First-principles data

Calculations on MnGeTeO6 [P312] (at 300 K) with r2SCAN+U yield a 50% thermal conductivity accumulation frequency of 89 1/cm and a 90% thermal conductivity accumulation frequency of 224 1/cm.
Calculations on Cu3 Se3 Ta1 Te1 [#160] (T = 600 K) with r2SCAN meta-GGA yield a 50% thermal conductivity accumulation frequency of 30 1/cm and a 90% thermal conductivity accumulation frequency of 56 1/cm.
Calculations on C1 N2 O2 Tm2 [#164] (T = 300 K) with r2SCAN meta-GGA yield a 50% thermal conductivity accumulation frequency of 74 1/cm and a 90% thermal conductivity accumulation frequency of 168 1/cm.
Calculations on P2 S8 Zn3 [#118] (T = 300 K) with r2SCAN meta-GGA yield a 50% thermal conductivity accumulation frequency of 40 1/cm and a 90% thermal conductivity accumulation frequency of 70 1/cm.
With r2SCAN+rVV10, we obtain for 3R-MoS2 [R3m] (at 300 K) a 50% thermal conductivity accumulation frequency of 107 1/cm and a 90% thermal conductivity accumulation frequency of 167 1/cm.
Calculations on BaNiC2 [Amm2] (at 300 K) with r2SCAN meta-GGA yield a 50% thermal conductivity accumulation frequency of 70 1/cm and a 90% thermal conductivity accumulation frequency of 179 1/cm.
With r2SCAN+rVV10, we obtain for Ag3 Te4 V1 [#215] (T = 300 K) a 50% thermal conductivity accumulation frequency of 16 1/cm and a 90% thermal conductivity accumulation frequency of 44 1/cm.
Calculations on GaAl3P4 [P-43m] (at 300 K) with r2SCAN meta-GGA yield a 50% thermal conductivity accumulation frequency of 78 1/cm and a 90% thermal conductivity accumulation frequency of 191 1/cm.